RS-DDH gives bromotrifluoromethane (CBrF3) in No. 36 (on the lattice of CClF3) a calculated E_gap of 9.19 eV.

vdW-DF-cx gives Hf2N in I41/amd a calculated E_gap of 0.00 eV.